Simulation summary

Within DFT (PBEsol), W<sub>2</sub>BeB<sub>3</sub> (Pmm2, #25) (wavelength: 633, thickness: 10) is found to have a chroma of 13, a total solar absorptance of a smooth, flat surface of 29 %, a T<sub>vis</sub> (daylight, 10 nm thick film) of 21 %, a spectral bandwidth of optical hyperbolicity of 0.00 eV and a 633 nm reflectivity contrast between light polarizations of 2 points.
CaMg<sub>2</sub> (P6<sub>3</sub>/mmc, #194) (wavelength: 250, thickness: 10) was studied in DFT (PBE), where its chroma equals 5, its total solar absorptance of a smooth, flat surface equals 20 %, its daylight transmission through a film of thickness 10 nm equals 45 % and its spectral bandwidth of optical hyperbolicity equals 0.00 eV.
Within DFT (PBEsol), CaMg<sub>6</sub>ZrB<sub>4</sub> (P3m1, #156) (wavelength: 800, thickness: 10) is found to have a chroma of 6, a total solar absorptance of a smooth, flat surface of 20 %, a T<sub>vis</sub> (daylight, 10 nm thick film) of 31 %, a spectral bandwidth of optical hyperbolicity of 0.00 eV and a 800 nm reflectivity contrast between light polarizations of 7 points.
Within r2SCAN+rVV10, NbMo2Si6 (Fmmm) (wavelength: 2480, thickness: 10) is found to have a chroma of 4, a total solar absorptance of a smooth, flat surface of 55 %, a T<sub>vis</sub> (daylight, 10 nm thick film) of 21 %, a spectral bandwidth of optical hyperbolicity of 0.00 eV and a 2480 nm reflectivity contrast between light polarizations of 18 points.
Within DFT (PBEsol), C15 MgZn<sub>2</sub> (wavelength: 250, thickness: 10) is found to have a chroma of 2, a total solar absorptance of a smooth, flat surface of 19 %, a T<sub>vis</sub> (daylight, 10 nm thick film) of 11 %, a spectral bandwidth of optical hyperbolicity of 0.00 eV and a 250 nm reflectivity contrast between light polarizations of 0 points.
Within DFT (PBEsol), NiHgIn<sub>4</sub> (Cmmm, #65) (wavelength: 633, thickness: 10) is found to have a chroma of 1, a total solar absorptance of a smooth, flat surface of 29 %, a T<sub>vis</sub> (daylight, 10 nm thick film) of 15 %, a spectral bandwidth of optical hyperbolicity of 0.04 eV, a 633 nm reflectivity contrast between light polarizations of 5 points and a mean absorption cross section per unit volume of a small sphere in water at wavelengths from 400 to 700 nm of 10.3 μm² per μm³.
Within r2SCAN meta-GGA, Nb<sub>2</sub>NS<sub>2</sub> (P-3m1, #164) (wavelength: 633, thickness: 10) is found to have a chroma of 4, a total solar absorptance of a smooth, flat surface of 52 %, a T<sub>vis</sub> (daylight, 10 nm thick film) of 34 %, a spectral bandwidth of optical hyperbolicity of 0.83 eV and a 633 nm reflectivity contrast between light polarizations of 4 points.
Pd<sub>5</sub>Hg<sub>4</sub>Sb (P4/mmm, #123) (wavelength: 633, thickness: 10) was studied in DFT (PBEsol), where its chroma equals 7, its total solar absorptance of a smooth, flat surface equals 34 %, its T<sub>vis</sub> (daylight, 10 nm thick film) equals 35 %, its spectral bandwidth of optical hyperbolicity equals 0.00 eV and its 633 nm reflectivity contrast between light polarizations equals 13 points.
AcBiI (Cmcm, #63) (wavelength: 633, thickness: 10) was studied in r2SCAN meta-GGA, where its chroma equals 6, its total solar absorptance of a smooth, flat surface equals 63 %, its T<sub>vis</sub> (daylight, 10 nm thick film) equals 65 %, its spectral bandwidth of optical hyperbolicity equals 1.09 eV and its 633 nm reflectivity contrast between light polarizations equals 16 points.
CaY<sub>2</sub>Sn<sub>2</sub> (P4/mbm, #127) (wavelength: 300, thickness: 10) was studied in DFT (PBE), where its chroma equals 3, its total solar absorptance of a smooth, flat surface equals 50 %, its daylight transmission through a film of thickness 10 nm equals 28 % and its spectral bandwidth of optical hyperbolicity equals 0.00 eV.
TaSeS (P6<sub>3</sub>mc, #186) (wavelength: 633, thickness: 200) was studied in DFT (PBEsol), where its chroma equals 14, its total solar absorptance of a smooth, flat surface equals 61 %, its T<sub>vis</sub> (daylight, 200 nm thick film) equals 2 %, its spectral bandwidth of optical hyperbolicity equals 0.05 eV and its 633 nm reflectivity contrast between light polarizations equals 2 points.
Within DFT (PBEsol), SrPd<sub>2</sub>Al<sub>2</sub> (I4/mmm, #139) (wavelength: 633, thickness: 10) is found to have a chroma of 24, a total solar absorptance of a smooth, flat surface of 25 %, a T<sub>vis</sub> (daylight, 10 nm thick film) of 53 %, a spectral bandwidth of optical hyperbolicity of 0.00 eV and a 633 nm reflectivity contrast between light polarizations of 5 points.
Sr<sub>2</sub>PtSiC<sub>6</sub> (P-6m2, #187) (wavelength: 800, thickness: 10) was studied in DFT (PBEsol), where its chroma equals 32, its total solar absorptance of a smooth, flat surface equals 44 %, its T<sub>vis</sub> (daylight, 10 nm thick film) equals 66 %, its spectral bandwidth of optical hyperbolicity equals 0.89 eV and its 800 nm reflectivity contrast between light polarizations equals 40 points.
BaPd<sub>2</sub>Pb<sub>2</sub> (P4/nmm, #129) (wavelength: 532, thickness: 10) was studied in DFT (PBEsol), where its chroma equals 18, its total solar absorptance of a smooth, flat surface equals 38 %, its T<sub>vis</sub> (daylight, 10 nm thick film) equals 46 %, its spectral bandwidth of optical hyperbolicity equals 0.00 eV and its 532 nm reflectivity contrast between light polarizations equals 1 points.
SrBi<sub>2</sub>Sb (P4/mmm, #123) (wavelength: 633, thickness: 10) was studied in DFT (PBEsol), where its chroma equals 3, its total solar absorptance of a smooth, flat surface equals 23 %, its T<sub>vis</sub> (daylight, 10 nm thick film) equals 24 %, its spectral bandwidth of optical hyperbolicity equals 0.00 eV and its 633 nm reflectivity contrast between light polarizations equals 2 points.
Within DFT (PBEsol), Ac2AsTe (P63/mmc) (wavelength: 633, thickness: 200) is found to have a chroma of 5, a total solar absorptance of a smooth, flat surface of 65 %, a T<sub>vis</sub> (daylight, 200 nm thick film) of 0.0 %, a spectral bandwidth of optical hyperbolicity of 0.42 eV and a 633 nm reflectivity contrast between light polarizations of 9 points.
TiCrRe<sub>2</sub> (Fm-3m, #225) (wavelength: 633, thickness: 10) was studied in DFT (PBE), where its chroma equals 3, its total solar absorptance of a smooth, flat surface equals 33 %, its T<sub>vis</sub> (daylight, 10 nm thick film) equals 14 %, its spectral bandwidth of optical hyperbolicity equals 0.00 eV, its 633 nm reflectivity contrast between light polarizations equals 0 points and its mean absorption cross section per unit volume of a small sphere in water at wavelengths from 400 to 700 nm equals 9.6 μm² per μm³.
Within DFT (PBEsol), SrIn6Al (Fm-3m) (wavelength: 532, thickness: 10) is found to have a chroma of 1, a total solar absorptance of a smooth, flat surface of 13 %, a T<sub>vis</sub> (daylight, 10 nm thick film) of 19 %, a spectral bandwidth of optical hyperbolicity of 0.00 eV and a 532 nm reflectivity contrast between light polarizations of 0 points.
ScGaAl<sub>2</sub> (P4/mmm, #123) (wavelength: 633, thickness: 10) was studied in DFT (PBE), where its chroma equals 4, its total solar absorptance of a smooth, flat surface equals 36 %, its daylight transmission through a film of thickness 10 nm equals 10 % and its spectral bandwidth of optical hyperbolicity equals 0.00 eV.
Within r2SCAN meta-GGA, LiNbSi<sub>2</sub> (I4/mmm, #139) (wavelength: 633, thickness: 10) is found to have a chroma of 4, a total solar absorptance of a smooth, flat surface of 49 %, a T<sub>vis</sub> (daylight, 10 nm thick film) of 22 %, a spectral bandwidth of optical hyperbolicity of 0.00 eV and a 633 nm reflectivity contrast between light polarizations of 13 points.
ReAg<sub>3</sub>P<sub>2</sub> (P-6m2, #187) (wavelength: 633, thickness: 10) was studied in DFT (PBEsol), where its chroma equals 9, its total solar absorptance of a smooth, flat surface equals 49 %, its daylight transmission through a film of thickness 10 nm equals 27 % and its spectral bandwidth of optical hyperbolicity equals 0.00 eV.
ScRuP (P-62m, #189) (wavelength: 633, thickness: 10) was studied in r2SCAN+rVV10, where its chroma equals 0.00, its total solar absorptance of a smooth, flat surface equals 48 %, its T<sub>vis</sub> (daylight, 10 nm thick film) equals 23 %, its spectral bandwidth of optical hyperbolicity equals 1.15 eV and its 633 nm reflectivity contrast between light polarizations equals 18 points.
Within r2SCAN meta-GGA, TlTiS2 (R-3m) (wavelength: 633, thickness: 10) is found to have a chroma of 17, a total solar absorptance of a smooth, flat surface of 57 %, a daylight transmission through a film of thickness 10 nm of 55 % and a spectral bandwidth of optical hyperbolicity of 0.26 eV.
Within DFT (PBE), LiMgIn4 (P4/mmm) (wavelength: 300, thickness: 10) is found to have a chroma of 1, a total solar absorptance of a smooth, flat surface of 13 %, a T<sub>vis</sub> (daylight, 10 nm thick film) of 20 %, a spectral bandwidth of optical hyperbolicity of 0.00 eV and a 300 nm reflectivity contrast between light polarizations of 1 points.
Within r2SCAN meta-GGA, Ra<sub>2</sub>Pt (R-3m, #166) (wavelength: 633, thickness: 10) is found to have a chroma of 10, a total solar absorptance of a smooth, flat surface of 56 %, a T<sub>vis</sub> (daylight, 10 nm thick film) of 57 %, a spectral bandwidth of optical hyperbolicity of 0.00 eV and a 633 nm reflectivity contrast between light polarizations of 0 points.
KAuCd4As2 (R-3m) (wavelength: 633, thickness: 10) was studied in r2SCAN meta-GGA, where its chroma equals 9, its total solar absorptance of a smooth, flat surface equals 55 %, its daylight transmission through a film of thickness 10 nm equals 38 % and its spectral bandwidth of optical hyperbolicity equals 0.43 eV.
Within DFT (PBE), Ca<sub>2</sub>PdIn (Fm-3m, #225) (wavelength: 633, thickness: 10) is found to have a chroma of 11, a total solar absorptance of a smooth, flat surface of 34 %, a T<sub>vis</sub> (daylight, 10 nm thick film) of 52 %, a spectral bandwidth of optical hyperbolicity of 0.00 eV and a 633 nm reflectivity contrast between light polarizations of 0 points.
Within r2SCAN+rVV10, InTa<sub>2</sub>S<sub>4</sub> (R-3m, #166) (wavelength: 633, thickness: 10) is found to have a chroma of 10, a total solar absorptance of a smooth, flat surface of 58 %, a daylight transmission through a film of thickness 10 nm of 67 % and a spectral bandwidth of optical hyperbolicity of 0.53 eV.
W<sub>2</sub>BeB (Amm2, #38) (wavelength: 633, thickness: 10) was studied in r2SCAN meta-GGA, where its chroma equals 2, its total solar absorptance of a smooth, flat surface equals 40 %, its daylight transmission through a film of thickness 10 nm equals 28 % and its spectral bandwidth of optical hyperbolicity equals 0.00 eV.
Tl<sub>4</sub>O (P-3m1, #164) (wavelength: 633, thickness: 10) was studied in r2SCAN meta-GGA, where its chroma equals 6, its total solar absorptance of a smooth, flat surface equals 38 %, its T<sub>vis</sub> (daylight, 10 nm thick film) equals 29 %, its spectral bandwidth of optical hyperbolicity equals 0.00 eV and its 633 nm reflectivity contrast between light polarizations equals 15 points.
BaIn2Pb2 (I4/mmm) (wavelength: 300, thickness: 10) was studied in DFT (PBEsol), where its chroma equals 1, its total solar absorptance of a smooth, flat surface equals 37 %, its T<sub>vis</sub> (daylight, 10 nm thick film) equals 16 %, its spectral bandwidth of optical hyperbolicity equals 0.00 eV and its 300 nm reflectivity contrast between light polarizations equals 8 points.
Pt3Ga2Al3Si (Imm2) (wavelength: 532, thickness: 10) was studied in DFT (PBEsol), where its chroma equals 48, its total solar absorptance of a smooth, flat surface equals 25 %, its T<sub>vis</sub> (daylight, 10 nm thick film) equals 63 %, its spectral bandwidth of optical hyperbolicity equals 0.00 eV and its 532 nm reflectivity contrast between light polarizations equals 3 points.